Calculated properties

compound; space group; method; bulk modulus [GPa]
TaVB3; Cmcm; PET-MAD-S 1.6 (machine-learned potential); 254
Ga4B2As3Sb3; P3m1; MACE-MPA-0 (machine-learned potential); 60
CuAgMnSiS4; I-4; r2SCAN; 74
La2Zn2Al3; Cmcm; HSEsol; 69